amorphous InGaZnO4, Ga atom (bonded to 5 O; 3.68 Å from the defect) at interstitial H (charge -1; as H on metal; nearest metals In at 1.9 Å, In at 1.9 Å, Ga at 2.8 Å, Ga at 2.8 Å and Zn at 3.2 Å) by DFT (r2SCAN) (remark: not checked against measurements; a learned potential made the glass; usually not the lowest form at this charge; includes a lasting rearrangement of the glass; without the cell's charged background, about 0.2 eV higher per unit of positive charge; with the core hole its sign may differ) => initial-state Ga 1s binding-energy shift (relative to its element's mean in the defect-free film) 0.36 eV, initial-state Ga 1s binding-energy shift (relative to the same atom without the defect) -0.11 eV